Calculated properties

Crystal & Space group & System & Theory & Remark & Result & measured \\
\hline
Ti5TaFe6 & Immm & - & PBEsol & - & magnetic moment 0.02 μB/atom & - \\
Nb2GeO6 & C2/c & on the lattice of Nb2SnO6 & GW (G₀W₀@HSE06) & - & theoretical band gap 3.49 eV & - \\
Ba3In2O6 & I4/mmm & -0.8% biaxial strain in the (001) plane & SCAN & - & energy relative to the unstrained cell 1.974 meV/atom; mean in-plane stress, positive in tension -1.885 GPa & - \\
Ca2CrVO6 & C2/m & - & r2SCAN & - & magnetic moment 0.30 μB/atom & - \\
CdBi2 & P-3m1 & - & PBEsol & - & density of states within about 0.2 eV of the Fermi level 0.465 states/eV per atom; mean Fermi velocity 7.664 10⁵ m/s & - \\
BaPrAlO4 & Fmm2 & - & N12 & doubtful: it relaxed to a cell whose proportions differ from the given one's by over 8% & magnetic moment 0.29 μB/atom & - \\
SnSeTe & C2/m & -0.5% (100) biaxial strain & HSE06 & doubtful: the average over energy may be far from the value at the Fermi level itself, and can even change the other way & density of states within about 0.2 eV of the Fermi level 0.283 states/eV per atom & - \\
AuSnP & C2 & - & r2SCAN & - & mean distance from the P site to its 4 nearest neighbours 2.412 Å & - \\
SrRh2SiGe & I4mm & - & HISS & without LO-TO splitting & highest zone-center phonon 357 cm-1 & - \\
chalcopyrite CdSnP2 & I-42d & -1.5% biaxial strain in the (001) plane & LDA & - & theoretical smallest direct gap 0.304 eV & unstrained CdSnP2 (chalcopyrite, I-42d): band gap = 1.17 eV (direct, lowest interband transition A) \\
GaAl3SbPAs2 & Imm2 & Imm2 order with 100% unlike pairs & BEEF-vdW & - & electron effective mass 0.13 m_e & - \\
RuO2 & P42/mnm & +0.5% biaxial strain in the (110) plane & WC & - & density of states within about 0.2 eV of the Fermi level 0.590 states/eV per atom & - \\
Ni3Sb & Pm-3m & - & vdW-DF-cx & - & elastic constant C44 82.21 GPa; Poisson's ratio (Hill average) 0.330; longitudinal speed of sound in a polycrystal 5.481 km/s; transverse speed of sound in a polycrystal 2.762 km/s; elastic Debye temperature 394.8 K & - \\
NbCu7 & Fm-3m & - & HSE06 & - & magnetic moment 0.32 μB/atom & - \\
Y2Rh4In3 & P-3m1 & - & PBEsol & - & volume 18.2 Å³/atom & - \\
RhGa & P213 & +2% biaxial strain in the (001) plane & r2SCAN & - & energy relative to the unstrained cell 9.083 meV/atom; mean in-plane stress, positive in tension 5.227 GPa & - \\
mercury(II) telluride (HgTe) & P63/mmc & P = 1 GPa & HSE06 & doubtful: it relaxed to a cell whose proportions differ from the given one's by over 8% & density of states within about 0.2 eV of the Fermi level 0.250 states/eV per atom; mean Fermi velocity 1.854 10⁵ m/s & - \\
Hf3Fe2Cu & P4/mmm & - & PBEsol+DMFT & - & largest lasting moment of a d shell in the paramagnet 0.226 μB; largest instantaneous moment of a d shell 1.666 μB; mass enhancement of the quasiparticles 1.175 & - \\
AlGaS2Te & Pmm2 & under +4.5% shear between [100] and [001] & SCAN0 & - & theoretical band gap 4.06 eV & - \\
AgInVF6 & F-43m & - & SCAN & - & magnetic moment 0.11 μB/atom & - \\
Ta2WMo6 & C2/m & [001] axis strained by +2%, remaining dimensions unchanged & HSE06 & - & theoretical band gap 0.00 eV & - \\
Cu2CaSiSSe3 & Cm & - & r2SCAN & - & mean distance from the Ca site to its 4 nearest neighbours 2.864 Å & - \\
C10H6Tl2F4N4 & C2/m & P = 4 GPa & r2SCAN+D3(BJ) & doubtful & hole mass (harmonic mean over directions) 2.061 m_e & - \\
Sc3GaAl3P7 & R3m & - & PET-MAD-S 1.6 (machine-learned potential) & - & formation energy -0.84 eV/atom & - \\